DFT results

Q: What does TASK give for an O vacancy with added 2 H near the interface of SiO2 on the polar faces of 4H-SiC (0.9 Å into the amorphous SiO2 from interface 1, the Si face, (0001), of 4H-SiC against SiO2) (remark: one site in one model; one charge is only metastable; the same calculation in HSE06 missed its lab check)?
A: The thermodynamic transition level ε(+1/0) relative to the 4H-SiC valence band maximum is -1.00 eV.